reaction Ru(Me-amd)2(CO)2* + H* → Ru(Me-amd)(CO)2* + HMe-amd* on Ru/Si-terminated CsCl-type RuSi(110), HMe-amd: N,N'-dimethylacetamidine, Me-amd: N,N'-dimethylacetamidinate | harmonic transition-state theory on optB88-vdW//rev-vdW-DF2 (remark: the same calculation in rev-vdW-DF2 missed its lab check on barriers; the saddle is only one stage's, and another may be higher; DFT didn't follow the whole path) | 200 °C forward rate constant per site at unit coverages, log10(k/s⁻¹): 7.7 | 300 °C forward rate constant per site at unit coverages, log10(k/s⁻¹): 8.4 | 400 °C forward rate constant per site at unit coverages, log10(k/s⁻¹): 8.9 | common logarithm of the rate constant of the back reaction in s⁻¹ per site, at 300 °C and unit coverages: -8.2
diamond cubic Si, Mg_i center, chemical potentials referenced to the elemental phases | r2SCAN with HSE06 band edges (remark: a lower state may be missing; not checked against measurements) | defect formation enthalpy with the Fermi energy at midgap: 1.89 eV | most stable charge state with the Fermi level at midgap: 2 e
amorphous In-Ga-Zn oxide (In:Ga:Zn = 1:1:4), O atom (neighbours Ga at 1.84 Å (which has 3 O), Zn at 1.96 Å (4 O), In at 2.07 Å (6 O); 3.0 Å from the defect) at an O vacancy (charge 0; the missing O was bonded to 1 Ga and 2 Zn; nearest metals Zn at 1.5 Å, Ga at 1.6 Å, Zn at 1.8 Å, Zn at 3.4 Å and In at 3.6 Å) | r2SCAN with a full core hole (remark: such values missed their lab check; a learned potential made the glass) | O K-edge onset energy relative to that of the same atom in the defect-free cell: -0.58 eV | O K-edge XAS spectral centroid relative to that of the same atom in the absence of the defect: 0.21 eV
InP (F-43m, No. 216), under uniaxial compression along [110], all other stress components relaxed | r2SCAN | interatomic distance of the most elongated In-P neighbor pair at 0% strain in compression: 2.558 Å | interatomic distance of the most elongated In-P neighbor pair at 0.8% strain in compression: 2.556 Å | interatomic distance of the most elongated In-P neighbor pair at 2% strain in compression: 2.555 Å | interatomic distance of the most elongated In-P neighbor pair at 4% strain in compression: 2.552 Å | interatomic distance of the most elongated In-P neighbor pair at 6% strain in compression: 2.549 Å | interatomic distance of the most elongated In-P neighbor pair at 8% strain in compression: 2.545 Å
reaction [Pt(NH3)(H2O)3]²⁺ ⇌ [Pt(NH3)(OH)(H2O)2]⁺ + H⁺ in aqueous solution | DLPNO-CCSD(T)/CBS//B3LYP-D4 plus ωB97M-V/SMD solvation with no outer waters and a literature proton hydration energy (remark: the same calculation in ωB97M-V/SMD missed its lab check; the method's mean absolute error on like measurements is 4.4 log units) | −log Ka at 25 °C: -0.7
amorphous Al2O3 surface with an OH density of 7.2 nm⁻², reaction C4H11OSi* + H* → C4H12OSi at a full inhibitor layer of butylsilane (bound by SiH3(nBu) + H* → SiC4H11* + H2; 2.7 per nm²), in-plane cell area 1.11 nm² | rev-vdW-DF2//r2SCAN+rVV10 (remark: r2SCAN+rVV10 missed its lab check on layers' densities and losses; one patch of a glass that a learned potential made; the reference surface relaxed to a lower form; the slab has a lower form) | kinetic barrier: 0.40 eV | reaction energy to the adsorbed products: 0.30 eV | energy change of reaction, with the gaseous product released from the surface: 1.54 eV | reaction energy for desorption of the gaseous product: 1.24 eV
Nb (Im-3m), free-standing 2.35 nm thick (110) film, 10 atomic layers | r2SCAN (remark: this method missed its lab check on elements' work functions) | workfunction ϕ: 4.57 eV
bilayer of α-In2Se3-type In2S3 (fourfold side up) on α-In2Se3-type In2S3 (fourfold side down) sliding from AbBcA BaCcB to AbBcA CbAaC stacking, stacking sequence read from the bottom up, capital letters denote anions | optB86b-vdW (remark: not checked against measurements; a layer's own planes slip at some shifts, so it may keep its form only by symmetry) | lattice constant a (taken from the isolated layer and kept fixed): 3.882 Å | change in the vacuum-to-vacuum electric potential difference, top minus bottom: -18.2 mV | switchable vertical polarization in 2D (half the absolute difference in areal dipole density between the two states): 0.081 pC/m
one Mo atom on free-standing monolayer 1T-TiS2 with one S vacancy in the upper face, at the transition state for passing through | r2SCAN+rVV10 | deformation energy, E_def, of the 2D sheet: 3.21 eV
clean Si(001)-2x1, reaction BH3(g) → BH2* + H* (dissociative adsorption; BH2 goes to the Si atom and H to the P atom) at the two atoms of one dimer (bare Si and bare P), in-plane supercell area 2.36 nm² | r2SCAN+rVV10 | B-Si bond length of the newly formed bond in the product: 1.97 Å | H-P bond length of the newly formed bond in the product: 1.42 Å
amorphous In-Zn oxide (In:Zn = 1:1), O atom (bonded to 3 In and 1 Zn at 1.94 to 2.25 Å), defect-free, quenched sample 4 | r2SCAN with semicore states (remark: such values missed their lab check; a learned potential made the glass) | electric quadrupole coupling constant C_Q of the O-17 nucleus: 1.90 MHz
the aqueous cleavage of the Si-N bond of Si(NH2)3-NHBH2 (a cluster model of SiBN) by OH⁻, 3 further explicit waters, etchant at 1 mol/L, associative path | PBE0-D3(BJ)/SMD//B3LYP-D4 (remark: this method missed its lab check) | complexation free energy at 25 °C (reactant complex minus separated reactants): 25.6 kJ mol⁻¹ | Gibbs free energy of the first transition state (Si-O bond formation and H transfer) relative to the separated reactants at 25 °C: 67.2 kJ mol⁻¹ | Gibbs energy of the addition intermediate at 25 °C measured from the isolated reactants: 30.1 kJ mol⁻¹ | Gibbs free energy ΔG at 25 °C of the second transition state, in which the Si–N bond breaks and H is transferred, referenced to infinitely separated reactants: 68.3 kJ mol⁻¹ | Gibbs free energy of the product complex relative to the separated reactants at 25 °C: -37.0 kJ mol⁻¹